Simulation summary

- Cd1 In1 Pd10 [C2/m]: HSEsol mixing enthalpy with respect to Cmmm Pd₅In and Cmmm Pd₅Cd -2.838 meV/atom